Compound; Symmetry; Theory; Result
Fe4 Sb12 Sr1; Im-3, cubic; DFT (r2SCAN); "largest local moment 1.46 Bohr magnetons; magnetic polarization J 0.00 T; spin polarization ratio at the Fermi energy (absolute value) 0.0 %; FM stabilisation energy against the most favourable competing order -45 meV per magnetic atom"
ScMnCo2Si2; P21/m; DFT (r2SCAN); average volume per atom 13 Å3/atom
Ge2 Si1 Sn1; I-42d, tetragonal; hybrid DFT (HSE06); theoretical smallest valence-to-conduction band separation at the same k-point 1.06 eV
Li4 O4 Sn1; C2/m, monoclinic; DFT (r2SCAN); "volumetric mass density 3.74 g/cm³; ΔE vs. competing phases 33 meV atom⁻¹; cohesive energy E_c 4.34 eV atom⁻¹"